Q: What does SCAN+rVV10 give for WTi2C2Si in P63/mmc?
A: The density of states within about 0.4 eV of the Fermi level is 0.451 states/eV per atom.